At the r2SCAN level, C49 HfSi₂ (0 1 0) (Cmcm) shows an E_vac − EF of 4.25 eV. Experiment gives HfSi2 (Cmcm) a work function of 4.51 eV (298 K).
According to r2SCAN, HfPtSi (2 1 0) (Pnma) has an E_vac − EF of 4.41 eV.